Crystal, Symmetry, Case, Functional, Remark, Result
hexagonal close-packed Re, -, -, MACE-MPA-0 (machine-learned potential), -, lowest optical phonon at the zone centre (negative if imaginary) 72.96 cm⁻¹
Bi₅AsSe₃Te₃, P3m1, -, SevenNet-0+D3(BJ) (machine-learned potential), -, lowest optical phonon at the zone centre (negative if imaginary) 15.56 cm⁻¹
HfZrNb2Si8, Imm2, -, MACE-MPA-0 (machine-learned potential), -, lowest optical phonon at the zone centre (negative if imaginary) 99.99 cm⁻¹
In₄PAs₃, P4̄3m, -0.8% uniaxial strain along [111], r2SCAN, -, lowest optical phonon at the zone centre (negative if imaginary) 55.08 cm⁻¹
RbYOTe, Pmm2, -, PBEsol, -, lowest optical phonon at the zone centre (negative if imaginary) 49.59 cm⁻¹
Fe₂MnPd₂Ni₃, Pmm2, -, PET-OMat-S (machine-learned potential), not the ground state, lowest optical phonon at the zone centre (negative if imaginary) 98.45 cm⁻¹
WNb₃, P4/mmm, -, PET-OMat-S (machine-learned potential), -, lowest optical phonon at the zone centre (negative if imaginary) 133.8 cm⁻¹
CdZnSSe, P3m1, on the lattice of HgZnSSe, PBEsol, -, lowest optical phonon at the zone centre (negative if imaginary) 28.21 cm⁻¹
SmCa, P4/mmm, -, PET-OMat-S (machine-learned potential), -, lowest optical phonon at the zone centre (negative if imaginary) 106.5 cm⁻¹
L10 NiFe, P4/mmm, +1% biaxial strain in the (001) plane, EAM (force field), -, lowest optical phonon at the zone centre (negative if imaginary) 204.8 cm⁻¹
InGaSe₂, R3m, -, PBE+D3(BJ), -, lowest optical phonon at the zone centre (negative if imaginary) 44.25 cm⁻¹
InAl4P5, R3m, "-3% uniaxial strain along [0001], other dimensions held", PBE, -, lowest optical phonon at the zone centre (negative if imaginary) 51.38 cm⁻¹
Sb2S3, C2/m, -1.5% biaxial strain in the (001) plane, PBE+D3(BJ), -, lowest optical phonon at the zone centre (negative if imaginary) 42.59 cm⁻¹
Pd2CoNi, P-6m2, -, SevenNet-0 (machine-learned potential), -, lowest optical phonon at the zone centre (negative if imaginary) 57.35 cm⁻¹
CdSc2SnO6, P-6m2, -, LDA, -, lowest optical phonon at the zone centre (negative if imaginary) -221.3 cm⁻¹
BiBr₃, C2/m, -, PBE+D3(BJ), -, lowest optical phonon at the zone centre (negative if imaginary) 35.30 cm⁻¹; mean electronic relative permittivity 4.829; long-wavelength refractive index (mean over directions) 2.197